crystal & space group & system & functional & result \\
\hline
W$_{3}$GeSi$_{5}$ & Cm & ε$_{biax}$ = -3% in the (010) plane & PET-OMat-S (machine-learned potential) & volume per atom 13.3 A^3/atom \\
Na2RbBiI6 & Fm-3m & - & DFT-PBEsol & electron band mass 0.48 m_e \\